DFT results

Task: estimate the DFT-PBEsol result for a (100) film of TiSi (about 13 Å thick, with Cu for the outermost Si).
Answer: mean distance to the nearest neighbour 2.432 Å, height between the outermost atoms 11.32 Å and distance from a replaced site to the nearest atom of the rest of the film 2.299 Å

Task: estimate the DFT-PBEsol result for the (0 1 0) Sc$_{2}$InY$_{2}$N$_{5}$ surface (Immm) (film 4.7 angstroms in thickness).
Answer: mean distance to the nearest neighbour 2.204 Å, distance between the film's outermost nuclei 3.015 Å and shortest distance between two atoms 2.077 Å

Q: What does DFT-r2SCAN give for the (11$\bar{2}$0) wurtzite AlSb surface (P6$_{3}$mc) (film 8.7 angstroms in thickness)?
A: The mean distance to the nearest neighbour is 2.646 Å, the distance between the film's outermost nuclei is 7.020 Å and the shortest distance between two atoms is 2.626 Å.

Task: estimate the DFT-PBEsol result for the (0 0 1) B33 ZrNi surface (film 10.1 angstroms in thickness).
Answer: mean distance to the nearest neighbour 2.555 Å, distance between the film's outermost nuclei 7.867 Å and shortest distance between two atoms 2.525 Å

Q: What does DFT-PBEsol give for the (11$\bar{2}$0) AgRu surface (P$\bar{6}$m2) (film 8.1 angstroms in thickness)?
A: The mean distance to the nearest neighbour is 2.532 Å, the distance between the film's outermost nuclei is 7.187 Å and the shortest distance between two atoms is 2.354 Å.

Task: estimate the DFT-PBEsol result for the (0 0 1) C54 TiGe$_{2}$ surface (Fddd) (film 6.6 angstroms in thickness).
Answer: mean distance to the nearest neighbour 2.639 Å, distance between the film's outermost nuclei 4.583 Å and shortest distance between two atoms 2.578 Å

Task: estimate the rev-vdW-DF2 result for a sheet of SnHgS2 (R3m) (3 layers).
Answer: mean distance to the nearest neighbour 2.611 Å, height between the outermost atoms 20.42 Å and mean spacing of the layers 7.705 Å

Q: What does DFT-PBEsol give for the (100) surface of HfGeO4 (Cmmm) (13.0 Å film)?
A: The mean distance to the nearest neighbour is 1.913 Å, the distance between the film's outermost nuclei is 12.67 Å and the shortest distance between two atoms is 1.800 Å.